Simulation summary

crystal & symmetry & case & theory & result \\
\hline
Hf$_{3}$PtSe$_{8}$ & P1 & ε$_{biax}$ = -1% in the (001) plane & HSE06+D3 & longest distance from Se to its first shell of neighbours 2.720 Å; strain normal to the (001) plane 0.538 % \\
Se$_{5}$Ti & Cmcm & pressurized to 1.5 GPa & r²SCAN+D3(BJ) & longest distance from Se to its first shell of neighbours 2.908 Å; change in volume -4.379 % \\